{"compound": "Mn4Al2B4PoO12", "space_group": "I-42m, tetragonal", "method": "r²SCAN+U", "weak ferromagnetic magnetization μ_0M [mT]": 36.6}
{"compound": "Sr2CrOsO6", "space_group": "P4/mcc, tetragonal", "method": "r²SCAN+U", "weak ferromagnetic magnetization μ_0M [mT]": 16.7}
{"compound": "Li2Mn2(SO4)3", "space_group": "Pbcn, orthorhombic", "method": "r²SCAN+U", "weak ferromagnetic magnetization μ_0M [mT]": 1.1}
{"compound": "Sr3Ca5Mn8O24", "space_group": "Pmc21, orthorhombic", "method": "r²SCAN", "weak ferromagnetic magnetization μ_0M [mT]": 12.9}
{"compound": "MnPtO3", "space_group": "R3c, rhombohedral", "method": "r²SCAN+U", "weak ferromagnetic magnetization μ_0M [mT]": 10.2}